formula, case, method, remark, oxygen-17 quadrupolar coupling C_Q [MHz]
a-InGaZnO (In:Ga:Zn = 1:3:2), "O atom (bonded to 1 Ga and 3 Zn; 3.45 Å from the defect) at an O vacancy holding one H (charge +1; as H on metal; the missing O was bonded to 1 In, 1 Ga and 2 Zn; nearest metals Ga at 1.8 Å, Zn at 1.9 Å, In at 2.4 Å, Zn at 2.6 Å and Ga at 3.6 Å)", HSE06 on r2SCAN geometries, such values missed their lab check; a learned potential made the glass, -2.97
a-In-Ga-O (cation ratio In:Ga = 1:2), "O atom (bonded to 3 Ga; to 1 In and 2 Ga without the defect; 2.05 Å from the defect) at interstitial H (charge -1; as a hydroxyl; nearest metals In at 2.6 Å, In at 2.7 Å, Ga at 2.9 Å, Ga at 3.0 Å and Ga at 3.2 Å)", LAK on r2SCAN geometries, "such values missed their lab check; a learned potential made the glass; metals trap two of the electrons, and in HSE06 such forms are almost never as stable as charge +1; includes a lasting rearrangement of the glass", 4.32
a-InGaZnO (In:Ga:Zn = 2:2:1), "O atom (bonded to 1 In, 1 Ga and 2 Zn; 3.36 Å from the defect) at interstitial H (charge +1; as a hydroxyl; nearest metals Ga at 2.3 Å, Ga at 2.3 Å, Zn at 2.4 Å, Zn at 2.5 Å and In at 2.6 Å)", LAK on r2SCAN geometries, such values missed their lab check; a learned potential made the glass; includes a lasting rearrangement of the glass, -3.46
am-Ga2O3, "O atom (bonded to 3 Ga; 3.30 Å from the defect) at an O vacancy (charge 0; the missing O was bonded to 3 Ga; nearest metals Ga at 1.3 Å, Ga at 1.7 Å, Ga at 3.0 Å, Ga at 3.2 Å and Ga at 3.3 Å)", HSE06 on r2SCAN geometries, such values missed their lab check; a learned potential made the glass; includes a lasting rearrangement of the glass, 5.09